Calculated properties

According to PBEsol, a (001)-oriented surface of KNaTe (Pnma) (4.6 Å film) has an ionization energy of 3.14 eV.
According to PBEsol, a (112̄0)-oriented surface of B₂NP (R3m) (5.8 Å film) has an ionization energy of 5.40 eV.
According to HSE06@PBE, a (112̄0)-oriented surface of LiNbO3-type magnesium metasilicate (9.7 Å film) has an ionization energy of 7.76 eV.
At the revPBE+D3(BJ) level, a (11-20) film of ordered Cs₀.₅Rb₀.₅I (about 11 Å thick ({110} on the underlying cubic axes), with K for the outermost Rb) shows an ionization energy of 5.18 eV.
According to WC, a sheet of α-tin(II) oxide (P4/nmm) (1 layer) has an ionization energy of 5.37 eV. Experimentally, SnO (P4/nmm) has an ionisation energy of 4.65 eV (film, p-type, measured in air, photoelectron spectroscopy in air).
According to LDA, a (112̄0)-oriented surface of ordered CdS₀.₅Se₀.₅ (P3m1) (8.4 Å film) has an ionization energy of 6.16 eV.
At the vdW-DF-cx level, a sheet of zirconium chloronitride (R3̄m) (2 layers) shows an ionization energy of 6.69 eV.
At the r2SCAN+D3(BJ) level, a (100)-oriented surface of Sc₄O₃Se₂S (C2) (4.4 Å film) shows an ionization energy of 5.60 eV.
According to PBEsol, a (010)-oriented surface of ordered Sn₀.₅Ge₀.₅O₂ (Cmmm) (13.1 Å film) has an ionization energy of 7.47 eV.
According to PBEsol, a sheet of ordered Sn₀.₇₅Ge₀.₂₅Se (remark: doubtful) has an ionization energy of 4.40 eV.
According to PBEsol, a (0001)-oriented surface of beta-trigermanium tetranitride (P6₃/m) (6.2 Å film) has an ionization energy of 6.26 eV.
At the PBE+D3 level, a (001) film of rubidium fluoride (about 11 Å thick, with Ag for the outermost Rb) shows an ionization energy of 6.22 eV.
At the PBE level, a (100)-oriented surface of matlockite-type SrFCl (P4/nmm) (6.2 Å film) shows an ionization energy of 6.99 eV.
According to HSEsol, I substituting for S (next to 1 Pt and 2 Zr) in a sheet of ZrPtS2Se2 (12.5% I) (remark: doubtful) has an ionization energy of 6.02 eV.
At the HSE06@PBE level, a (100)-oriented surface of Ga₂AlAsSb₂ (Imm2) (6.4 Å film) shows an ionization energy of 5.01 eV.
At the PBE level, a (112̄0)-oriented surface of CaV₂As₂ (P3̄m1) (3.9 Å film) shows an ionization energy of 4.10 eV.
According to PBE, a (112̄0)-oriented surface of ordered Ga₀.₅Al₀.₅Sb (P3m1) (8.8 Å film) has an ionization energy of 4.90 eV.
According to LDA, the (11-20) surface of TaWN2 (P3m1) (6.1 Å film) has an ionization energy of 4.02 eV.
At the PBEsol level, a (100)-oriented surface of LaSi₂NbO₈ (I4̄m2) (3.4 Å film) shows an ionization energy of 6.75 eV.
According to vdW-DF2, a sheet of r-BN (R3m) (2 layers) (remark: doubtful) has an ionization energy of 6.00 eV.
According to HSE06, the V_{Hf}⁰ defect in a sheet of Hf₂SnS₆ (27-atom cell) (remark: doubtful) has an ionization energy of 7.05 eV.
According to HSE03, a sheet of InSbSeTe₂ (R3m) (1 layer) (remark: doubtful) has an ionization energy of 5.66 eV.
According to PBEsol, the V_{Te}⁰ defect (next to 2 Bi and 1 Sb) in a sheet of ordered BiSbSe₀.₅Te₂.₅ (20-atom cell) (remark: doubtful) has an ionization energy of 4.76 eV.
According to optB86b-vdW, a sheet of Mo₃S₄SeTe (Cm) (1 layer) (remark: doubtful) has an ionization energy of 5.50 eV.